Calculated properties

| compound | space group | case | theory | energy of the pair relative to the two isolated defects [eV] |
|---|---|---|---|---|
| Al$_7$SnSe$_6$S$_2$ | Cm | middle pair | SevenNet-l3i5+D3(BJ) (machine-learned potential) | 0.159 |